DFT results

monoclinic ordered Ge₀.₅Si₀.₅O₂ (space group Pc), (010) facet, 14.2 Å film; HSE06@PBE; calculated band gap 4.95 eV
rhombohedral Mg₆In₈Ga (space group R-3); hybrid DFT (HSE06) (remark: doubtful: it includes the strain energy of another functional's geometry); formation enthalpy -0.03 eV atom⁻¹
IrZn2Ge (space group P63/mmc), (0001) surface, 4.1 Å film; LDA+SOC (remark: doubtful); work function 3.92 eV
hexagonal Fr₃As (space group P6₃/mmc), (0001) facet, 11.3 Å film; DFT (r2SCAN) (remark: doubtful); work function 1.62 eV
rhombohedral Ti₃Mo₂Al₂C₃ (space group R3m), point defect v(Ti)[0] (site 2 of 3), 40-atom cell; DFT (PBEsol); DOS near E_F (about ±0.4 eV) 0.464 states/eV per atom
orthorhombic LaRu₂GeN (space group Cmcm), (100) facet, 7.9 Å film; DFT (PBEsol); E_surf 1.87 J/m²
monoclinic ordered Ge₀.₂Si₀.₈O₂ (space group Cm), point defect F(O) (site 3 of 7), 1 in 20; DFT (r2SCAN); total magnetization of the cell 1 μB; largest local magnetic moment (spin contribution) 0.182 μB
W3ReS7Se (space group P3m1); r²SCAN+D3(BJ); DOS near E_F (about ±0.4 eV) 0.208 states/eV per atom
monoclinic ordered Cd₀.₈Hg₀.₂Te₀.₁S₀.₃Se₀.₆ (space group Pm); DFT (PBEsol); mixing energy relative to Cd₄HgS₂Se₃ and Cd₄HgTe₂Se₃ in the R3m structure 2.636 meV atom⁻¹
tetragonal Ca₂Pt₃PdAl₄ (space group P-4m2), point defect Au(Pt) (4-fold site), 1 in 12; r²SCAN-L (remark: doubtful: it includes the strain energy of another functional's geometry); substitution energy 1.15 eV
tetragonal ScTi₂Ir₉ (space group P4/mmm); r²SCAN+rVV10; DOS near E_F (about ±0.4 eV) 0.799 states/eV per atom
RuRh2Co (space group P4/mmm), (110) surface, 3.7 Å film; HISS; calculated band gap 0.00 eV
monoclinic ordered Mg₀.₅Cd₀.₅I₂ (space group P2/m), two-dimensional (2D) nanosheet, 2 layers; r²SCAN+D3(BJ); valence band maximum below the vacuum level 6.61 eV
cubic HfFe₄Ni (space group F-43m); DFT (PBEsol); formation enthalpy -0.14 eV atom⁻¹
hexagonal YZrB₄ (space group P6/mmm); SG4; DOS near E_F (about ±0.2 eV) 0.240 states/eV per atom
wolframite NiWO₄, point defect In(Ni), 1 in 4; hybrid DFT (HSE06) (remark: not the ground state); calculated largest eigenvalue gap in the neighborhood of the Fermi level 3.278 eV; calculated ε(lowest unoccupied) − ε(highest occupied) 0.000 eV; total magnetization of the cell 5 μB; largest local magnetic moment (spin contribution) 1.692 μB; vs lab value: undoped NiWO4 (wolframite, P2/c): band gap 2.97 eV
D019 Ni₃In, point defect Sn(Ni), 1 in 18; DFT (r2SCAN); lattice constant a 5.351 Å; unit-cell parameter c 4.252 Å; mean distance between the dopant and its 12 nearest neighbours 2.700 Å; volume change per atom 3.289 %
trigonal Ni₃Cu₂Al (space group P-3m1); PET-OMat-S (machine-learned potential); bulk modulus B 168 GPa
orthorhombic Ti₃AlO (space group Cmcm), point defect v(Ti)[0] (15-fold site), 30-atom cell, from the pure elements; PET-MAD-S 1.6 (machine-learned potential); E_form 2.42 eV
tetragonal BaNb₄O₆ (space group P4/mmm), point defect Sn(Nb) (5-fold site), 1 in 16; DFT (PBEsol); substitution energy 3.36 eV
orthorhombic VS (space group Pnma), (110) facet, 6.9 Å film; hybrid DFT (HSE06); DOS near E_F (about ±0.2 eV) 0.404 states/eV per atom
monoclinic AgAuIn₂O₄ (space group P2/m); OFR2; hole eff. mass (directional harmonic avg.) 0.536 m_0
triclinic Ag₃Zn₄Al₄ (space group P-1), (100) facet, 9.4 Å film; hybrid DFT (HSE06); DOS near E_F (about ±0.2 eV) 0.279 states/eV per atom
infinite-layer CaCuO₂, point defect P(O), 1 in 16; BEEF-vdW (remark: doubtful: it includes the strain energy of another functional's geometry); substitution energy 5.21 eV